With DFT (LDA), we obtain for Sc- and F-doped o-ZrO2 (Pca2₁), Sc on 3.12% of cation sites and F on 1.56% of anion sites (stress-free, Zr31ScO63F SQS supercell, one configuration) (remark: not checked against measurements) a lattice parameter a of 5.211 Å, a b lattice parameter of 5.014 Å and a unit-cell dimension along the c axis of 5.032 Å. With r2SCAN+rVV10, we obtain for the reaction Mo(CO)6 → Mo(CO)5* + CO at a full inhibitor layer of pivalic acid (bound by tBuCOOH + OH* → C5H9O2* + H2O; 2.8 per nm²) on a-SiO2 (4.1 OH/nm²) (simulation cell cross-section 1.45 nm²) (remark: one patch of a glass that a learned potential made; the slab has a lower form) a reacting Mo-O distance at the transition state of 3.01 Å and a reacting Mo-C distance at the transition state of 3.11 Å. Calculations on an O atom (bonded to 3 In at 2.11 to 2.13 Å) in low-density a-InGaZnO4 (ρ = 5.53 g/cm³) (defect-free, melt-quenched sample 7) with LAK on r2SCAN geometries (remark: such values missed their lab check; a learned potential made the glass) yield a ¹⁷O quadrupolar coupling constant C_Q of 4.87 MHz. With rev-vdW-DF2//r2SCAN+rVV10, we obtain for the reaction Hf(NMe2)4 → C8H23HfN4* + H* (by C-H scission; Hf(NMe2)4 = tetrakis(dimethylamido)hafnium) at a full inhibitor layer of 1,2,4-triazole (bound by triazole → C2H3N3*; 2.7 per nm²) on W(110) (clean surface) (simulation cell cross-section 1.48 nm²) (remark: not checked against measurements) a TS energy relative to separated reactants of -0.87 eV, an activation energy E_a referenced to the adsorbed state of 0.29 eV, an E_TS(inhibited) − E_TS(uninhibited), each at its best site of 2.17 eV and a final-state energy with products adsorbed, relative to reactants at infinite separation of -1.38 eV. Calculations on the reaction N-H* + Hf(NMe2)4 → N-Hf(NMe2)3* + HNMe2 (first ligand exchange) on β-Si3N4(10-10) with 4.5 NH2 and 4.5 NH per nm² (1.32 nm² cell) with r2SCAN+rVV10 (remark: not checked against measurements) yield an adsorption energy before reaction (negative if bound) of -1.11 eV, a ΔE_rxn from the separated reactants to the separated products of -0.77 eV, a reaction energy ΔE, separated reactants → separated products, at the most favorable site found of -1.05 eV, an E_rxn with the gaseous product still adsorbed, relative to the separated reactants of -1.54 eV and an energy needed to release the adsorbed product into the gas phase of 0.77 eV. Calculations on a single Li impurity atom in densified SiO2 glass (q = 0, ensemble mean over amorphous models, lowest-energy site in each) with DFT-r2SCAN (remark: this method missed its lab check; the glass is a bond-switching model; charge or spin leaves the guest in some cells) yield a nearest-neighbor distance of Li of 1.86 Å. With DFT-r2SCAN, we obtain for Sb substituting for Au at the unstable stacking fault for 1/6[11-2] slip on (111) in gold in Fm-3m, no. 225 a net atomic charge of Sb from Bader analysis, site nearest the fault plane of 0.66 e, a d_NN(Sb), site closest to fault plane of 2.892 Å, a Bader charge of Sb far from the fault of 0.67 e, a distance between Sb and its closest neighboring atom, far from the fault of 2.953 Å and a relaxation volume at a bulk-like site far from the fault plane of 7.2 Å³. With rev-vdW-DF2, we obtain for the reaction Ir(acac)(CO)2* + O* → Ir(acac)(CO)* + CO2* on Ir(211) (acac: acetylacetonate) (remark: this method missed its lab check; only an estimate, as no saddle converged) a barrier height from the separately adsorbed reactants of 1.84 eV. With DFT-PBEsol, we obtain for elemental silicon in Fd-3m, no. 227 (under (110)[1-10] shear, all other stress components relaxed) (remark: not checked against measurements) a γ_eng at τ_peak of 31.5 %. Calculations on [Cu(C7H5O2)(H2O)5]+ in aqueous media (octahedral, doublet, ligand bound by 1 carboxyl O; ligand, in any protonation state: benzoate) with ωB97M-V/SMD//B3LYP-D4 with no outer waters yield a Wiberg bond index (WBI) for Cu–O(carboxyl) of 0.25, a lowest Cu–H2O bond order (Wiberg) of 0.06 and a greatest Cu–O_w Wiberg index among the water ligands of 0.19. With r2SCAN+rVV10, we obtain for the reaction OH* + aniline → NHPh* + H2O (surface group's replacement) on hydroxylated β-Ga2O3(010) surface (5.8 terminal OH nm⁻², 5.8 bridging OH nm⁻²) (periodic surface cell, 1.37 nm²) a new Ga-N bond length in the product of 1.92 Å. Calculations on the homogeneous gas-phase protolytic reaction between SiH2Cl2 and CH3CH(CH3)OH producing SiH2ClOCH(CH3)2 and HCl with CCSD(T)//ωB97X-D3(BJ) (remark: the same calculation in ωB97M-V missed its lab check on activation energies) yield a 298 K activation enthalpy for the singlet channel measured from the separated-reactant asymptote of 30.7 kJ mol⁻¹. Calculations on the NH2⁺ + RuF + 2e⁻ fragmentation channel of gas-phase RuF(NH2) under electron impact with PBE0-D3(BJ)//ωB97X-D3(BJ) (remark: not checked against measurements) yield a minimum energy thermochemically required for the reaction at 0 K of 14.46 eV. Calculations on polar orthorhombic (Pca21) HfO2 with W on 6.25% of the cation sites and compensating vacancies on 3.12% of the cation sites (stress-free, one quasi-random Hf29W2O64 cell) with DFT-r2SCAN yield a mean static relative permittivity at constant strain of 24.0, a static dielectric constant along the long a axis at fixed strain of 20.8, an ε_b at fixed strain (static) of 24.4 and a polar-axis (c) static dielectric constant, strain-clamped of 26.9. Calculations on the 14 non-hydroxyl O atoms (those within 4 Å of the defect) at interstitial H (charge +1; as a hydroxyl; nearest metals Ga at 2.4 Å, In at 2.5 Å, Ga at 2.5 Å, Zn at 2.6 Å and Ga at 2.9 Å) in amorphous InGaZnO_x (In/Ga/Zn molar ratio 2/2/1) with DFT-r2SCAN (remark: not checked against measurements; a learned potential made the glass; without the cell's charged background, about 0.2 eV higher per unit of positive charge) yield an average initial-state O 1s BE shift vs. the same atoms in the defect-free cell of 0.18 eV. Calculations on the removal of one oxygen atom from an isolated CoO(OH) molecule to leave Co(OH) with PBE0-D3(BJ)//ωB97X-D3(BJ) (remark: not checked against measurements) yield a bond dissociation energy (BDE) at 0 K of 4.37 eV. With B2GP-PLYP-D3(BJ)//ωB97X-D3(BJ), we obtain for the dissociative (e,2e) reaction of gas-phase SnHCl2 leading to neutral SnHCl and the Cl⁺ ion (remark: not checked against measurements) a minimum energy thermochemically required for the reaction at 0 K of 15.26 eV. Calculations on the surface step cyclo[CCH2CH2CHCHCHCH2CH]* → cyclo[CCH2CHCHCHCHCH2CH]* + H* on the Al-terminated θ-CuAl2(001) surface with rev-vdW-DF2 yield a C–H distance in the transition state, breaking bond of 1.89 Å, a transition-state imaginary-mode wavenumber with immobile slab atoms, sign dropped of 589 cm-1, a q_ads(TS), net Bader charge of -2.87 e and a ZPE correction to the forward barrier of -0.20 eV. Calculations on a Zn atom (neighbours O at 1.90, 2.00 and 2.00 Å; nearest metal Zn at 2.84 Å; 1.88 Å from the defect) at an O vacancy (charge +1; the missing O was bonded to 1 Ga and 3 Zn; nearest metals Zn at 1.7 Å, Zn at 1.9 Å, Zn at 2.2 Å, Zn at 2.9 Å and Ga at 2.9 Å) in amorphous In-Ga-Zn oxide (In:Ga:Zn = 1:3:6) with HSE06 on r2SCAN geometries (remark: a learned potential made the glass; this form is never the stable one in HSE06) yield a s-like net spin within the atom's PAW radius of 0.025 electrons, a n_p↑ − n_p↓ within the atomic PAW sphere of 0.027 electrons and a d-projected spin population within the atomic PAW sphere of 0.008 electrons. Calculations on the N_O defect in cassiterite (stannic oxide) (-1 charge state, 1 × 10²⁰ defects per cm³, excluding scattering by free carriers, isotropic average) with PBEsol (partly with r2SCAN force constants) + T-matrix and Boltzmann transport (remark: the same calculation in r2SCAN missed its lab check on dopants that give free carriers; the defect's scattering is probably a little low) yield a κ_L at 200 K of 58.7 W/m-K, a κ_L at 400 K of 25.8 W/m-K and a κ_L at 600 K of 16.4 W/m-K. Calculations on the intermediate in the aqueous cleavage of the Si-C bond of Si(OH)F2-CH3 (a cluster model of a low-k organosilicate) by water (3 further explicit waters, in pure water, associative path; at this point: adduct) with B3LYP-D4/C-PCM yield a Si–C(leaving group) distance of 1.857 Å. With PBEsol on r2SCAN geometries, we obtain for the coherent (111) twin boundary with anions at the boundary plane in magnesia in Fm-3m, no. 225 (remark: not checked against measurements) a fault energy per unit area of 661 mJ/m². With CCSD(T)//PBE0-D3(BJ), we obtain for the gas-phase reaction Ca(OiPr)2 → Ca(OiPr) + OiPr (remark: not checked against measurements) a reaction enthalpy for bond cleavage at 298 K of 413.9 kJ mol⁻¹. With LDA on PBEsol geometries, we obtain for randomly placed W atoms on Si sites in WSi2 in I4/mmm (5.8 per 100 lattice sites, or 9% of the Si sites) a DOS at E_F of 0.25 states/(eV atom).